DFT results

N12 predicts that tetragonal InK$_{2}$H$_{5}$ (P4/mmm) has an average volume per atom of 18 Å³ per atom. HSE predicts that cubic TaTlSrBaO$_{6}$ (F$\bar{4}$3m) has an average volume per atom of 15 Å³ per atom. MS-B86bl predicts that tetragonal Cu$_{2}$ZrTi (P4mm) has an average volume per atom of 16 Å³ per atom. GGA-PBEsol predicts that hexagonal Al$_{3}$RhMg$_{3}$Si$_{2}$ (P$\bar{6}$2m) has an average volume per atom of 17 Å³ per atom.